DFT results

We ran MACE-MPA-0 (machine-learned potential) on CuNb2Sb3 (copper niobium antimonide) [P-4m2, No. 115] and found that its elastic stiffness constant C11 is 146.7 GPa, its elastic stiffness constant C12 is 160.7 GPa, its elastic stiffness constant C13 is 90.64 GPa, its elastic stiffness constant C33 is 221.1 GPa and its elastic stiffness constant C44 is 73.13 GPa.

When Ti2Mo2AgCu3 intermetallic [P4mm, No. 99] is calculated with PET-OMat-S (machine-learned potential), the elastic stiffness constant C11 is 143.7 GPa, the elastic stiffness constant C12 is 176.9 GPa, the elastic stiffness constant C13 is 103.4 GPa, the elastic stiffness constant C33 is 222.2 GPa and the elastic stiffness constant C44 is -4.56 GPa.

We ran SevenNet-l3i5 (machine-learned potential) on SrOsFeO6 (strontium osmium iron oxide) [P-31m, No. 162] (remark: not the ground state) and found that its elastic stiffness constant C11 is 65.07 GPa, its elastic stiffness constant C12 is 71.42 GPa, its elastic stiffness constant C13 is 21.47 GPa, its elastic stiffness constant C33 is 64.79 GPa and its elastic stiffness constant C44 is 12.46 GPa.

When SrP6 (strontium phosphide) [Pm-3m, No. 221] is calculated with PET-OMat-S (machine-learned potential), the elastic stiffness constant C11 is 20.86 GPa, the elastic stiffness constant C12 is 25.90 GPa and the elastic stiffness constant C44 is -25.38 GPa.

When CoRu intermetallic [P-3m1, No. 164] (same cell size and shape as CoFe) is calculated with PET-OMat-S (machine-learned potential), the elastic stiffness constant C11 is 540.5 GPa, the elastic stiffness constant C12 is 281.9 GPa, the elastic stiffness constant C13 is 205.5 GPa, the elastic stiffness constant C33 is 644.2 GPa and the elastic stiffness constant C44 is 30.60 GPa.

When CrTe2F [R-3m, No. 166] is calculated with PET-OMat-S (machine-learned potential), the elastic stiffness constant C11 is 18.72 GPa, the elastic stiffness constant C12 is 52.75 GPa, the elastic stiffness constant C13 is 28.34 GPa, the elastic stiffness constant C33 is 128.2 GPa and the elastic stiffness constant C44 is 1.27 GPa.

When PtNi intermetallic [P213, No. 198] is calculated with PET-OMat-S (machine-learned potential) (remark: doubtful: the cell is unstable against strain in DFT), the elastic stiffness constant C11 is 95.74 GPa, the elastic stiffness constant C12 is 262.2 GPa and the elastic stiffness constant C44 is -33.31 GPa.

We ran r²SCAN on LaOsSbO6 [P312, No. 149] and found that its elastic stiffness constant C11 is 205.8 GPa, its elastic stiffness constant C12 is 191.4 GPa, its elastic stiffness constant C13 is 102.6 GPa, its elastic stiffness constant C33 is 161.3 GPa, its elastic stiffness constant C44 is 58.94 GPa and its maximum spin magnetic moment on a single atom is 1.608 Bohr magnetons.